Calculated properties

Q: What does DFT-r2SCAN give for CaPdAgSi2 in I-4m2?
A: The formation energy is -0.5 eV per atom.

Q: What does rVV10 give for Li7TaO6 in R3 (remark: doubtful)?
A: The mean electron effective mass is 2.42 electron masses.

Task: estimate the MACE-MPA-0 (machine-learned potential) result for CoNi2Pd in P4/mmm.
Answer: lowest optical phonon at the zone centre (negative if imaginary) 114.2 cm⁻¹

Task: estimate the DFT-PBEsol result for IrPt4Ni3 in I4/mmm.
Answer: lowest optical phonon at the zone centre (negative if imaginary) 85.14 cm⁻¹

Task: estimate the SevenNet-l3i5+D3(BJ) (machine-learned potential) result for LaSnO2Br in I4mm.
Answer: shear modulus (Hill average) 20.58 GPa, Young's modulus (Hill average) 51.18 GPa, elastic constant C11 84.93 GPa, elastic constant C12 48.35 GPa, elastic constant C13 19.55 GPa and elastic constant C33 26.12 GPa

Task: estimate the PET-OMAD-S (machine-learned potential) result for CaPdAl6 in P4/mmm.
Answer: shear modulus (Hill average) 38.70 GPa, Young's modulus (Hill average) 98.64 GPa, elastic constant C11 119.5 GPa, elastic constant C12 36.14 GPa, elastic constant C13 56.55 GPa and elastic constant C33 121.7 GPa

Task: estimate the DFT-HSE06 result for Y2AuPt3 in P4mm.
Answer: bulk modulus 122 GPa

Q: What does DFT-HSE06 give for pyrite-type platinum dinitride (biaxially strained by +0.8% in the (001) plane) (remark: doubtful)?
A: The hole mass (harmonic mean over directions) is 0.272 m_e.

Q: What does DFT-PBEsol give for NaLi2IrH6 in P-3m1?
A: The formation energy is -0.5 eV per atom.

Q: What does DFT-PBEsol give for In3Ga4N3As4 in R3m?
A: The formation energy is 0.0 eV per atom.

Task: estimate the DFT-PBEsol result for InAl3As2P2 in P3m1 (uniaxial strain ε = -1% along [11-20]).
Answer: hole mass (harmonic mean over directions) 0.304 m_e, energy relative to the unstrained cell 0.785 meV/atom and uniaxial stress, positive in tension -1.055 GPa

Q: What does DFT-PBEsol give for CuAuNiSn2 in P3m1?
A: The volume is 17 Å³ per atom.